When ZrTa2SnSe8 (space group P2/m) (+1% uniaxial strain along [010]) is calculated with r2SCAN+rVV10, the maximum distance from Zr to its first-shell neighbors is 2.687 Å and the ⟨ε_⊥⟩ is -0.213 %.
We ran r2SCAN on HfPdSi4Zr2 (space group #6) (+3.6% uniaxial strain along [100]) and found that its maximum distance from Zr to its first-shell neighbors is 3.100 Å and its ⟨ε_⊥⟩ is -1.619 %.
When Se10Sn3Zr2 (space group #12) (+0.8% uniaxial strain along [010]) is calculated with r2SCAN+D3(BJ), the maximum distance from Zr to its first-shell neighbors is 2.773 Å and the ⟨ε_⊥⟩ is -0.197 %.
We ran r2SCAN on BiInZr4 (space group #65) (+2% biaxial strain in the (100) plane) and found that its maximum distance from Zr to its first-shell neighbors is 3.387 Å and its lattice strain Δd/d_0 of the (100) planes is -1.501 %.
When HfSe6TiZr (space group #8) (-1% uniaxial strain along [100]) is calculated with HSE06+D3, the maximum distance from Zr to its first-shell neighbors is 2.684 Å and the ⟨ε_⊥⟩ is 0.189 %.
When ordered Hf0.5Zr0.5Se1.75Te0.25 (space group #8) (at 3 GPa) is calculated with r2SCAN+D3(BJ), the maximum distance from Zr to its first-shell neighbors is 2.865 Å and the relative change in volume ΔV/V_0 is -7.484 %.
We ran r2SCAN on ZrMoSi (space group Pnma) (-1% biaxial strain in the (100) plane) and found that its maximum distance from Zr to its first-shell neighbors is 3.064 Å and its lattice strain Δd/d_0 of the (100) planes is 0.823 %.
We ran r2SCAN+rVV10 on ZrSnPt2Se8 (space group P1) (+2% biaxial strain in the (001) plane) and found that its maximum distance from Zr to its first-shell neighbors is 2.795 Å and its lattice strain Δd/d_0 of the (001) planes is -0.849 %.
We ran r2SCAN+D3(BJ) on ZrSe3 (zirconium triselenide) (space group #63) (at 2 GPa) and found that its maximum distance from Zr to its first-shell neighbors is 2.840 Å and its relative change in volume ΔV/V_0 is -4.808 %.
We ran r2SCAN+D3(BJ) on SeTeZr (space group #12) (-0.8% uniaxial strain along [010]) and found that its maximum distance from Zr to its first-shell neighbors is 2.913 Å and its ⟨ε_⊥⟩ is 0.150 %.
We ran r2SCAN on Zr2Si (dizirconium silicide) (space group #62) (-1.2% biaxial strain in the (001) plane) and found that its maximum distance from Zr to its first-shell neighbors is 3.263 Å and its lattice strain Δd/d_0 of the (001) planes is 0.908 %.
We ran HSE06+D3 on ordered Zr0.25Ti0.75Se3 (space group #8) (-0.5% uniaxial strain along [100]) and found that its maximum distance from Zr to its first-shell neighbors is 2.864 Å and its ⟨ε_⊥⟩ is 0.058 %.